crystal; method; highest mode slope [cm-1/GPa]; highest mode Gruneisen parameter; least Gruneisen parameter of modes from 50 cm-1; bulk modulus [GPa]
Cr₄AlB₆ MAB phase; DFT (r2SCAN); 5.4; 1.29; 0.93; 227